DFT results

a-InZnO (In:Zn = 1:2), O atom (of a hydroxyl; neighbours In at 2.12 Å (which has 6 O), In at 2.14 Å (6 O); H at 0.978 Å; 0.98 Å from the defect) at interstitial H (charge +1; as a hydroxyl; nearest metals Zn at 2.3 Å, In at 2.5 Å, In at 2.6 Å, In at 2.8 Å and In at 2.9 Å) | r²SCAN with a full core hole (remark: such values missed their lab check; a learned potential made the glass) | O K-edge absorption onset shift relative to the same atom without the defect 1.86 eV | shift of the intensity-weighted mean energy of the O K-edge absorption vs. the same atom with the defect absent 0.98 eV